Calculated properties

LuCuSi (P6$_3$/mmc), yttrium dopant on a lutetium site, substitution level 1/8 / rev-vdW-DF2 (remark: doubtful: it includes the strain energy of another functional's geometry) / substitution energy -0.26 eV
ordered SnMoS$_{3.5}$Te$_{0.5}$ (Cm), nitrogen dopant on a sulfur site (site 4 of 5), substitution level 1/28 / DFT (PBEsol) / substitution energy 1.16 eV